Computed values

Task: estimate the r2SCAN+D3(BJ) result for C2H5NO2 (space group P1, No. 1) (pressurized to 4 GPa).
Answer: calculated band gap 5.48 eV

Q: What does HSE06 hybrid DFT give for CaGa2Se2Te2 (space group Cccm, No. 66)?
A: The bulk modulus is 31 GPa.

Q: What does r2SCAN+SOC give for CdAl2O4 (space group Imma) (+4.5% biaxial strain in the (001) plane)?
A: The hole mass (harmonic mean over directions) is 1.100 m_e, the energy relative to the unstrained cell is 32.34 meV/atom and the mean in-plane stress, positive in tension is 10.10 GPa.

Task: estimate the PET-MAD-S 1.6 (machine-learned potential) result for In4SnTe4 (space group Pa-3, No. 205).
Answer: volume 34.6 Å³/atom

Q: What does r2SCAN meta-GGA give for BaCu3O4 (space group Cmmm) (+1.5% uniaxial strain along [001]) (remark: doubtful)?
A: The largest spin moment on one atom is 0.525 μB and the energy relative to the unstrained cell is 0.461 meV/atom.

Q: What does r2SCAN meta-GGA give for PtSn4-type IrSn4 (uniaxial [001] strain of -1%)?
A: The lattice constant a is 6.363 Å, the lattice constant b is 11.65 Å, the lattice constant c is 6.241 Å, the density is 9.581 g/cm³, the mean distance to the nearest neighbour is 2.757 Å and the shortest distance from Ir to its first shell of neighbours is 2.757 Å.

Task: estimate the rVV10 result for TiFe2Sn (space group P4/mmm, No. 123) (lattice fixed to that of TiFe2Al).
Answer: net moment 0.00 μB/atom

Task: estimate the GFN1-xTB (tight binding) result for Mo2TiPtSe8 (space group P2/m, No. 10) (pressurized to 2 GPa) (remark: doubtful: it relaxed to a cell whose proportions differ from the given one's by over 8%).
Answer: calculated band gap 0.00 eV